Simulation summary

A neutral Co-on-Cr antisite (CoCr) in tetragonal CrCo5As (#123) (periodic cell with 28 atoms) was studied in r2SCAN meta-GGA (remark: doubtful), where its mean outward displacement of first-shell atoms from the defect site equals -0.018 Å and its maximum host-atom displacement equals 0.032 Å.
the orthorhombic NaAgN2O4(100) surface (#43) (5.8 Å thick film) was studied in HSE06 hybrid DFT (remark: doubtful: the cells may differ in a second way, such as a distortion that only some of them made, so their differences needn't come from the stated change), where its calculated Eg equals 3.97 eV.
Within HSE06 hybrid DFT, rhombohedral Ga4AlAs4Sb (#160) is found to have a calculated largest eigenvalue gap in the neighborhood of the Fermi level of 0.517 eV and a calculated energy separation between the highest filled and lowest empty states of 0.517 eV.
Within r2SCAN meta-GGA, a Hg dopant on an In site (HgIn) (4-fold site) in a sheet of ZnIn2S4 (site fraction 1/8) is found to have a cell parameter a of 3.856 Å, a thickness between the outermost atoms of 9.530 Å, an average nearest-neighbor distance at the 4-coordinate dopant site of 2.530 Å and a relative variation of the area per atom of -1.507 %.
The (10-10) surface of Ag5Al (P-62m) (8.6 Å film) was studied in r2SCAN-L, where its work function equals 4.19 eV.
Within DFT (PBEsol), a neutral S vacancy in Hg3ZnS2Se2 (Cmm2) (32-atom cell) is found to have a calculated largest eigenvalue gap in the neighborhood of the Fermi level of 0.696 eV and a calculated energy separation between the highest filled and lowest empty states of 0.696 eV.
Within HISS+SOC, orthorhombic CaBi2O4 (#43) is found to have a calculated Eg of 1.83 eV.
A neutral Ca-site vacancy (VCa) in orthorhombic CaLaGaSi (#38) (supercell size: 28 atoms, reference: pure elements) was studied in DFT (PBEsol), where its formation enthalpy equals 2.68 eV.
Within HSE06 hybrid DFT, a neutral Se-on-Te antisite (SeTe) (next to 4 Cd) in monoclinic Cd5HgSe4Te2 (#8) (periodic cell with 36 atoms) is found to have a mean outward displacement of first-shell atoms from the defect site of -0.131 Å and a maximum host-atom displacement of 0.152 Å.
Within r2SCAN meta-GGA, Li4CuNBr2 (Immm) (remark: doubtful) is found to have a harmonic mean of the directional hole effective masses of 1.092 m_0.
Within DFT (PBEsol), a P dopant on a Li site (PLi) in cubic Li2O (#225) (site fraction 1/32) is found to have a substitutional energy of 4.76 eV.
An In dopant on an Au site (InAu) in tetragonal ZrAu (#129) (site fraction 1/16) was studied in DFT (PBEsol), where its mean density of states in a window of roughly ±0.4 eV centred on EF equals 0.537 states/eV per atom.